DFT results

FePt$_{9}$Rh$_{2}$ [P4/mmm]
functional: r2SCAN
partial DOS of Fe 3d states at E$_{F}$ per eV and Fe atom: 0.38
partial DOS of Rh 4d states at E$_{F}$ per eV and Rh atom: 1.97
partial DOS of Pt 5d states at E$_{F}$ per eV and Pt atom: 1.12

eta-CNi$_{2}$W$_{4}$
functional: r2SCAN
partial DOS of W 5d states at E$_{F}$ per eV and W atom: 0.58
partial DOS of Ni 3d states at E$_{F}$ per eV and Ni atom: 0.46
partial DOS of C 2p states at E$_{F}$ per eV and C atom: 0.11

Ir$_{5}$RuV$_{4}$ [P4/mmm]
functional: r2SCAN
partial DOS of V 3d states at E$_{F}$ per eV and V atom: 1.29
partial DOS of Ru 4d states at E$_{F}$ per eV and Ru atom: 1.18
partial DOS of Ir 5d states at E$_{F}$ per eV and Ir atom: 0.55

Al$_{4}$Co$_{5}$Cr [P4/mmm]
functional: r2SCAN
partial DOS of Cr 3d states at E$_{F}$ per eV and Cr atom: 1.14
partial DOS of Co 3d states at E$_{F}$ per eV and Co atom: 0.36
partial DOS of Al 3p states at E$_{F}$ per eV and Al atom: 0.12

Ba3Al [Pnma]
functional: r2SCAN
partial DOS of Ba 5d states at E$_{F}$ per eV and Ba atom: 0.29
partial DOS of Al 3p states at E$_{F}$ per eV and Al atom: 0.42

AuFeV [I4mm]
functional: r2SCAN
partial DOS of V 3d states at E$_{F}$ per eV and V atom: 0.70
partial DOS of Fe 3d states at E$_{F}$ per eV and Fe atom: 0.37
partial DOS of Au 5d states at E$_{F}$ per eV and Au atom: 0.12

AsSn$_{5}$Te$_{4}$ [I4/mmm]
functional: r2SCAN+rVV10
partial DOS of Sn 5s states at E$_{F}$ per eV and Sn atom: 0.16
partial DOS of Sn 5p states at E$_{F}$ per eV and Sn atom: 0.17
partial DOS of As 4s states at E$_{F}$ per eV and As atom: 0.031
partial DOS of As 4p states at E$_{F}$ per eV and As atom: 0.77
partial DOS of Te 5s states at E$_{F}$ per eV and Te atom: 0.019
partial DOS of Te 5p states at E$_{F}$ per eV and Te atom: 0.28

Mn$_{3}$N$_{2}$Zn [P6$_{3}$/mmc]
functional: r2SCAN
partial DOS of Zn 3d states at E$_{F}$ per eV and Zn atom: 0.008
partial DOS of Mn 3d states at E$_{F}$ per eV and Mn atom: 0.39
partial DOS of N 2p states at E$_{F}$ per eV and N atom: 0.15

AlGe$_{2}$La$_{3}$ [Pnma]
functional: r2SCAN
partial DOS of La 5d states at E$_{F}$ per eV and La atom: 0.80
partial DOS of La 4f states at E$_{F}$ per eV and La atom: 0.062
partial DOS of Al 3p states at E$_{F}$ per eV and Al atom: 0.17
partial DOS of Ge 4s states at E$_{F}$ per eV and Ge atom: 0.014
partial DOS of Ge 4p states at E$_{F}$ per eV and Ge atom: 0.18

Ag$_{6}$Ga$_{3}$Zn$_{2}$ [R$\bar{3}$m]
functional: r2SCAN
partial DOS of Ag 4d states at E$_{F}$ per eV and Ag atom: 0.047
partial DOS of Zn 3d states at E$_{F}$ per eV and Zn atom: 0.004
partial DOS of Ga 4s states at E$_{F}$ per eV and Ga atom: 0.12
partial DOS of Ga 4p states at E$_{F}$ per eV and Ga atom: 0.32

Ba6Zn2P [P21/c]
functional: r2SCAN
partial DOS of Ba 5d states at E$_{F}$ per eV and Ba atom: 0.74
partial DOS of Zn 3d states at E$_{F}$ per eV and Zn atom: 0.002
partial DOS of P 3p states at E$_{F}$ per eV and P atom: 0.11

BiPd$_{3}$Sb$_{4}$Sr$_{2}$ [P$\bar{4}$m2]
functional: r2SCAN+rVV10
partial DOS of Sr 4d states at E$_{F}$ per eV and Sr atom: 0.19
partial DOS of Pd 4d states at E$_{F}$ per eV and Pd atom: 0.35
partial DOS of Bi 6s states at E$_{F}$ per eV and Bi atom: 0.042
partial DOS of Bi 6p states at E$_{F}$ per eV and Bi atom: 0.13
partial DOS of Sb 5s states at E$_{F}$ per eV and Sb atom: 0.045
partial DOS of Sb 5p states at E$_{F}$ per eV and Sb atom: 0.49

Au$_{2}$Zr$_{3}$ [P4/mmm]
functional: r2SCAN
partial DOS of Zr 4d states at E$_{F}$ per eV and Zr atom: 1.05
partial DOS of Au 5d states at E$_{F}$ per eV and Au atom: 0.11

GeRh$_{7}$ [Fm$\bar{3}$m]
functional: r2SCAN
partial DOS of Rh 4d states at E$_{F}$ per eV and Rh atom: 0.90
partial DOS of Ge 4s states at E$_{F}$ per eV and Ge atom: 0.14
partial DOS of Ge 4p states at E$_{F}$ per eV and Ge atom: 0.071

Hf2TiAu [P4/mmm]
functional: r2SCAN
partial DOS of Hf 5d states at E$_{F}$ per eV and Hf atom: 0.99
partial DOS of Ti 3d states at E$_{F}$ per eV and Ti atom: 0.82
partial DOS of Au 5d states at E$_{F}$ per eV and Au atom: 0.061

In2Hf3S6 [C2/m]
functional: r2SCAN
partial DOS of In 5s states at E$_{F}$ per eV and In atom: 0.047
partial DOS of In 5p states at E$_{F}$ per eV and In atom: 0.37
partial DOS of Hf 5d states at E$_{F}$ per eV and Hf atom: 0.70
partial DOS of S 3p states at E$_{F}$ per eV and S atom: 0.083

Ba$_{2}$In$_{7}$Sn [P$\bar{4}$m2]
functional: r2SCAN
partial DOS of Ba 5d states at E$_{F}$ per eV and Ba atom: 0.20
partial DOS of In 5s states at E$_{F}$ per eV and In atom: 0.047
partial DOS of In 5p states at E$_{F}$ per eV and In atom: 0.21
partial DOS of Sn 5s states at E$_{F}$ per eV and Sn atom: 0.091
partial DOS of Sn 5p states at E$_{F}$ per eV and Sn atom: 0.26

AgSi$_{4}$Sr$_{2}$Zn$_{3}$ [P$\bar{4}$m2]
functional: r2SCAN
partial DOS of Sr 4d states at E$_{F}$ per eV and Sr atom: 0.29
partial DOS of Ag 4d states at E$_{F}$ per eV and Ag atom: 0.12
partial DOS of Zn 3d states at E$_{F}$ per eV and Zn atom: 0.021
partial DOS of Si 3p states at E$_{F}$ per eV and Si atom: 0.50

Sr2Ir3PtSn4 [P-4m2]
functional: r2SCAN
partial DOS of Sr 4d states at E$_{F}$ per eV and Sr atom: 0.51
partial DOS of Ir 5d states at E$_{F}$ per eV and Ir atom: 0.77
partial DOS of Pt 5d states at E$_{F}$ per eV and Pt atom: 0.48
partial DOS of Sn 5s states at E$_{F}$ per eV and Sn atom: 0.058
partial DOS of Sn 5p states at E$_{F}$ per eV and Sn atom: 0.50

AuLa$_{2}$Ni$_{3}$Sn$_{4}$ [P$\bar{4}$m2]
functional: r2SCAN
partial DOS of La 5d states at E$_{F}$ per eV and La atom: 0.65
partial DOS of La 4f states at E$_{F}$ per eV and La atom: 0.089
partial DOS of Ni 3d states at E$_{F}$ per eV and Ni atom: 0.55
partial DOS of Au 5d states at E$_{F}$ per eV and Au atom: 0.097
partial DOS of Sn 5s states at E$_{F}$ per eV and Sn atom: 0.039
partial DOS of Sn 5p states at E$_{F}$ per eV and Sn atom: 0.31

Th$_{2}$Tl [I4/mcm]
functional: r2SCAN
partial DOS of Th 6d states at E$_{F}$ per eV and Th atom: 0.72
partial DOS of Th 5f states at E$_{F}$ per eV and Th atom: 0.18
partial DOS of Tl 6s states at E$_{F}$ per eV and Tl atom: 0.036
partial DOS of Tl 6p states at E$_{F}$ per eV and Tl atom: 0.44

AsS$_{5}$Sc$_{7}$ [Cmcm]
functional: r2SCAN
partial DOS of Sc 3d states at E$_{F}$ per eV and Sc atom: 0.81
partial DOS of As 4s states at E$_{F}$ per eV and As atom: 0.006
partial DOS of As 4p states at E$_{F}$ per eV and As atom: 0.044
partial DOS of S 3p states at E$_{F}$ per eV and S atom: 0.052

thiospinel CuTi2S4 [Fd-3m]
functional: r2SCAN
partial DOS of Cu 3d states at E$_{F}$ per eV and Cu atom: 0.071
partial DOS of Ti 3d states at E$_{F}$ per eV and Ti atom: 1.29
partial DOS of S 3p states at E$_{F}$ per eV and S atom: 0.090

LaCe2AcN4 [P2/m]
functional: r2SCAN
partial DOS of La 5d states at E$_{F}$ per eV and La atom: 0.43
partial DOS of La 4f states at E$_{F}$ per eV and La atom: 0.041
partial DOS of Ce 5d states at E$_{F}$ per eV and Ce atom: 0.19
partial DOS of Ce 4f states at E$_{F}$ per eV and Ce atom: 1.63
partial DOS of Ac 6d states at E$_{F}$ per eV and Ac atom: 0.39
partial DOS of Ac 5f states at E$_{F}$ per eV and Ac atom: 0.043